Calculations on Zr4Ta2SiC4 in C2/m (under an applied pressure of 8 GPa) with r2SCAN yield a volume of 14.0 Å³/atom.
Calculations on the silver phosphide Ag3P11 in Cm ((100) biaxial strain, ε = -2%) with PBEsol yield a median energy of the optical transitions of 3.463 eV, an energy relative to the unstrained cell of 6.284 meV/atom and a mean in-plane stress, positive in tension of -2.502 GPa.